When 1L CuGaP$_{2}$S$_{6}$ (CuInP$_{2}$S$_{6}$ prototype) (uniform polarization reversal at fixed lattice, starting with the dipole pointing up, s is the path length over all atoms) is calculated with r2SCAN+rVV10 (remark: not checked against measurements), the electrostatic potential difference Δφ at reaction coordinate s = 0.27 Å, vacuum above minus below is 0.42 V, the electrostatic potential difference Δφ at reaction coordinate s = 0.54 Å, vacuum above minus below is 0.34 V, the electrostatic potential difference Δφ at reaction coordinate s = 0.81 Å, vacuum above minus below is 0.24 V, the electrostatic potential difference Δφ at reaction coordinate s = 1.05 Å, vacuum above minus below is 0.13 V and the electrostatic potential difference Δφ at reaction coordinate s = 1.35 Å, vacuum above minus below is 0.00 V.